Simulation summary

Task: estimate the r²SCAN result for cadmium incorporated on the aluminum sublattice in wurtzite AlN (most stable geometry for each charge state) (remark: not checked against measurements).
Answer: relaxation volume at charge +1, Fermi level at the top of the valence band 10.1 Å³, ΔV_rel (q = +1, EF = EC) 16.8 Å³, dE_f/dε_∥ ((001) biaxial strain, tension positive, charge state +1, EF = E_VBM) -125 meV/%, strain sensitivity of the defect formation energy under [100] uniaxial tensile stress, signed minimum over orientations (q = +1, Fermi level at VBM) -83 meV/% and strain coefficient of the formation energy (tension positive) for uniaxial loading along [100] with free lateral relaxation, most positive over orientations, charge +1, Fermi level at EV -26 meV/%

Task: estimate the r2SCAN ΔSCF on r2SCAN+rVV10 geometries result for a surface Ir atom (bonded to 9 Ir, and to C of the adsorbate; 0.1 Å above the adsorbate-free surface's top heavy atom) beside intact adsorbed (1,3-cyclohexadiene)(methylcyclopentadienyl)iridium on clean Ir(111) (adsorbate coverage of 0.98 per nm²) (remark: its lab check passed, but had no case like this; partly dissociated, with a bond stretched by over 18%).
Answer: Ir 4f7/2 core-level binding energy relative to EF (calibrated against one experimental peak) 60.54 eV, Ir 4f7/2 chemical shift referenced to the substrate's own Ir 4f7/2 line -0.27 eV, Ir 4f7/2 BE shift from the substrate line (initial-state part only) -0.38 eV and Ir 4f7/2 final-state shift vs. the substrate line 0.11 eV

Task: estimate the r²SCAN result for interfacial Ta in the Mo(110)/Si₃N₄(0001) coincidence interface (beta polymorph of Si₃N₄) (1 solute per 1.05 nm², 15:2 surface unit cell match, twist angle 19.5°, Si₃N₄ strain 3.6% and 1.5%) (remark: not checked against measurements; an idealized interface, with no sites tried inside the Si3N4).
Answer: segregation energy at the most stable site, relative to a substitutional site in bulk Mo (negative = favorable segregation) -0.42 eV

Q: What does HSE06-D3(BJ)//r2SCAN+rVV10 give for the reaction N-H* + N-SiH2Cl* → (N)2SiH2* + HCl (later ligand exchange; following N-H* + SiH2Cl2 → N-SiH2Cl* + HCl; the grafted Si is bonded to one NH of the surface) on β-Si3N4(0001) with 6.0 NH2 and 6.0 NH per nm² (1.50 nm² cell) (remark: not checked against measurements)?
A: The reaction energy to separated products at the most favourable site found is 1.14 eV.

Task: estimate the ωB97X-D3(BJ) result for gaseous nOctSH⁺ (doublet, cation of: 1-octanethiol).
Answer: zero-point vibrational energy (ZPVE) 6.689 eV

Task: estimate the r2SCAN + Landauer transport result for Co substituting for Si at the asymmetric 61.9° grain boundary (1 -5 5)/(-7 -1 1) (Σ17) in fluorite CoSi2 (lowest-energy configuration found, 1.98 antisites/nm²) (remark: this method missed its lab check on pure metals' clean boundaries; may depend on the cell's size; without spin, though a magnetic state lies lower; may not be converged).
Answer: specific resistance (resistance × area) 2.99 fΩ m², electron reflection coefficient R (mean), (1 5̄ 5) side incidence 70.5 %, electron reflection coefficient R (mean), (7̄ 1̄ 1) side incidence 70.2 % and areal Landauer conductance 0.2357 ×10¹⁵ S/m²

Task: estimate the r2SCAN on HSE06 geometries result for silicon incorporated on the hafnium sublattice in Hf1 O4 Zr1 [Pc, No. 7] (polar orthorhombic phase, Hf and Zr in alternate (001) planes, charge +1, spin 1/2, about C1 symmetry, nucleus: Hf with 7 O at 2.04 to 2.22 Å, 2.04 Å from the atom with the most spin) (remark: the isotropic part lacks core polarization).
Answer: A_iso(¹⁷⁷Hf) -25.8 MHz and ¹⁷⁷Hf anisotropic hyperfine parameter b (A∥ = a + 2b) 0.58 MHz

Q: What does ωB97X-D3(BJ) give for gaseous VMe⁻ (quartet, anion of: methylvanadium)?
A: The Hirshfeld atomic charge of V is -0.55 e, the Hirshfeld fragment charge of the CH3 ligand is -0.45 e, the Hirshfeld spin on V is 2.98 and the sum of Hirshfeld atomic spin populations over the methyl ligand is 0.02.